Computed values

[HSE06] cubic BaSrUNiO₆ [F4̄3m, cubic]: enthalpy of formation = -2.88 eV per atom